Calculated properties

Within PET-OMat-S (machine-learned potential), AsHfMo (P-62m) is found to have a Voigt–Reuss–Hill shear modulus of 104.7 GPa, an E_VRH of 263.3 GPa, a stiffness matrix element C11 of 321.0 GPa, a stiffness matrix element C12 of 120.5 GPa, a stiffness matrix element C13 of 112.7 GPa and a stiffness matrix element C33 of 294.7 GPa.
Within GGA-PBEsol, Rb2TlBr3 (Immm) is found to have a bulk modulus of 16 GPa.
Within SCAN, W substituting for Mo in TiVMo2O10 (P4) (1 in 4) is found to have a net magnetic moment of the simulation cell (spin only) of 2 μB and a maximum site-projected spin moment of 0.957 μB.
Within r²SCAN, a tellurium-on-astatine substitution (Te_At) (site 2 of 3) in ordered K0.8Na0.2At (R-3m) (1 in 15) is found to have a net magnetic moment of the simulation cell (spin only) of 1 μB and a maximum site-projected spin moment of 0.745 μB.
Within optB88-vdW, Cs2MgZnAg2S4 (C222) (remark: doubtful) is found to have an orientationally averaged effective hole mass (harmonic average) of 0.785 m0.
An antimony-on-arsenic substitution (Sb_As) (5-fold site) in As2Ge2HfZr (P4mm) (1 in 8) was studied in PET-OMat-S (machine-learned potential), where its substitution energy E_sub equals 0.66 eV.
ordered PbSe0.4Te0.6 (100) (Immm) (4.4 Å film) was studied in DFT-LDA (remark: doubtful: the cells may differ in a second way, such as a distortion that only some of them made, so their differences needn't come from the stated change), where its conduction band minimum below the vacuum level equals 3.83 eV.
As2Ga2ORb2 (C2/m) was studied in GGA-PBEsol, where its ΔEf equals -0.86 eV atom⁻¹.
A hafnium-on-scandium substitution (Hf_Sc) in CaGa2Pt2Sc (P-3m1) (1 in 6) was studied in r²SCAN, where its substitution energy E_sub equals 0.36 eV.
V substituting for Zr in a sheet of ZrS2 (11.1% V) was studied in r²SCAN, where its vertical distance between the top and bottom atoms equals 2.898 Å, its mean dopant-site bond length (CN = 6) equals 2.427 Å and its relative change in area per atom equals -1.844 %.
Within r²SCAN, MgSc2Co (P4/mmm) (remark: doubtful: it includes the strain energy of another functional's geometry) is found to have a ΔEf of -0.23 eV atom⁻¹.
Fe substituting for Ni (site 2 of 2) in Sc4CoNi3 (P4/mmm) (1 in 12) was studied in SevenNet-l3i5 (machine-learned potential), where its substitution energy E_sub equals 0.67 eV.
ordered InAs0.25Sb0.75 (010) (C2/m) (4.2 Å film) was studied in HSE (remark: doubtful), where its work function Φ equals 4.63 eV.
Ca2AgCu4As3 (P-4m2) was studied in r²SCAN, where its unit-cell parameter a equals 4.125 Å, its c-axis length equals 10.40 Å, its calculated density equals 6.260 g/cm3, its ⟨dNN⟩ equals 2.560 Å and its average distance from Ag to its 4 nearest neighbors equals 2.530 Å.
AgAlAuHgSc4 (C2/m) was studied in r²SCAN, where its volume equals 20.1 Å³/atom.
A strontium-on-lutetium substitution (Sr_Lu) in scheelite-type lutetium orthovanadate (1 in 4) was studied in r²SCAN, where its theoretical HOMO-LUMO energy gap ΔEHL equals 0.000 eV.
As2Fe4Y (100) (P42/mnm) (3.6 Å film) was studied in PBEsol+SOC, where its work function Φ equals 4.41 eV.
Within rVV10, a neutral gallium-site vacancy (V_Ga) (next to 1 In and 3 Te) in Ga2InSe2Te (P3m1) (48-atom cell) is found to have a theoretical HOMO-LUMO energy gap ΔEHL of 0.000 eV.
Within r²SCAN+SOC, neutral nitrogen at an interstitial site (N_i) in K2O6TaZr (Fm-3m) (30-atom cell, from the pure elements) (remark: doubtful: it includes the strain energy of another functional's geometry) is found to have a defect formation enthalpy ΔHf of 0.40 eV.
Within DFT-LDA, AuCu4Pd2 (Cmcm) (remark: doubtful: it includes the strain energy of another functional's geometry) is found to have an enthalpy of mixing ΔH_mix from the I4/mmm end members Au3Cu4 and Pd3Cu4 of -22.14 meV/atom.
AuGaTe2 (Ibam) was studied in HSE06+D3(BJ), where its theoretical VBM–CBM gap equals 0.43 eV.
Within r²SCAN, Bi substituting for Zr (next to 3 C and 3 N) in Hf5Zr2C3N4 (Cm) (1 in 6) is found to have a substitution energy E_sub of 7.25 eV.
Within r²SCAN, a neutral phosphorus-site vacancy (V_P) (next to 4 Ga) in AlGa3P3Sb (R3m) (32-atom cell, from the pure elements) (remark: doubtful) is found to have a defect formation enthalpy ΔHf of 2.44 eV.
Within MEAM (force field), the (001) surface of CoPt (P4/nmm) (7.2 Å film) is found to have a specific surface energy of 2.23 J/m^2.